Calculated properties

## Sr4AlVO8 in C2/m
PET-MAD-S 1.6 (machine-learned potential) results
remark: without LO-TO splitting
top optical phonon: 715 cm⁻¹

## A7 Sb, -0.5% equibiaxial strain in (0001)
PBEsol results
energy relative to the unstrained cell: 0.483 meV/atom
mean in-plane stress, positive in tension: -0.514 GPa